Simulation summary

r²SCAN+U run on Mn2Ga2O5 (P63/mmc) finished: ρ = 5.30 g/cm^3
r²SCAN+rVV10 run on monoclinic CoMn3P3 (P2_1/m, No. 11) finished: ρ = 5.87 g/cm^3, energy above the convex hull of competing phases = 39 meV/atom, cohesive energy of the solid = 4.30 eV/atom, DOS at the Fermi level = 0.43 per eV per atom
DFT (r2SCAN) run on olivine lithium magnesium phosphate finished: ρ = 3.01 g/cm^3, energy above the convex hull of competing phases = -19 meV/atom, cohesive energy of the solid = 5.35 eV/atom
DFT (r2SCAN) run on rhombohedral TiCr2AlN4 (R-3m, No. 166) finished: ρ = 5.49 g/cm^3, energy above the convex hull of competing phases = 341 meV/atom, cohesive energy of the solid = 5.28 eV/atom, DOS at the Fermi level = 0.29 per eV per atom
DFT (r2SCAN) run on monoclinic In2Li3Se4F (P2_1, No. 4) finished: ρ = 4.19 g/cm^3, energy above the convex hull of competing phases = 38 meV/atom, cohesive energy of the solid = 3.49 eV/atom
DFT (r2SCAN) run on orthorhombic WZrO4 (Imm2, No. 44) finished: ρ = 7.79 g/cm^3, energy above the convex hull of competing phases = 130 meV/atom, cohesive energy of the solid = 6.96 eV/atom, DOS at the Fermi level = 0.07 per eV per atom
DFT (r2SCAN) run on tetragonal Cu2RhTi2Ge2Si2 (P4/nmm, No. 129) finished: ρ = 6.72 g/cm^3, energy above the convex hull of competing phases = 62 meV/atom, cohesive energy of the solid = 4.89 eV/atom, DOS at the Fermi level = 0.30 per eV per atom
DFT (r2SCAN) run on Cu4WO5 (I-4) finished: ρ = 6.09 g/cm^3, energy above the convex hull of competing phases = 99 meV/atom, cohesive energy of the solid = 4.91 eV/atom